Calculated properties

Within r2SCAN meta-GGA, hydrogen interstitial (H_i) in a-In-Ga-Sn-O with In:Ga:Sn = 4:1:1 (avg. over O positions bonded to 3 In) (remark: a learned potential made the glass; not checked against measurements) is found to have an E − ⟨E⟩ over O sites at q = +1 of -0.32 eV.